Simulation summary

r2SCAN+U run on Sr₃ZnCoO₆ (C2/c), T = 300 K finished: phonon thermal conductivity = 3.8 W m-1 K-1, lattice thermal conductivity without isotope scattering = 3.8 W m-1 K-1, phonon thermal conductivity for a grain size of 100 nm = 3.0 W m-1 K-1, phonon thermal diffusivity = 1.4 mm²/s, volumetric specific heat at constant volume = 2.65 MJ/(m³ K), anharmonic phonon linewidth as a percentage of phonon frequency (weighted by heat capacity) = 3.1
r2SCAN+rVV10 run on TlTmSe₂ (R3̄m), T = 600 K finished: a-axis lattice thermal conductivity = 0.82 W m-1 K-1, phonon thermal conductivity along b = 0.82 W m-1 K-1, c-axis lattice thermal conductivity = 0.61 W m-1 K-1
r²SCAN run on CuAu-ordered CuInS₂, T = 300 K finished: a-axis lattice thermal conductivity = 9.7 W m-1 K-1, phonon thermal conductivity along b = 9.7 W m-1 K-1, c-axis lattice thermal conductivity = 8.4 W m-1 K-1; vs lab value: CuInS2 (chalcopyrite, I-42d): thermal conductivity = 0.037 W/(cm K)
r²SCAN run on Sr₂Bi₂O₅ (P2₁/m), T = 300 K finished: a-axis lattice thermal conductivity = 2.2 W m-1 K-1, phonon thermal conductivity along b = 3.6 W m-1 K-1, c-axis lattice thermal conductivity = 3.7 W m-1 K-1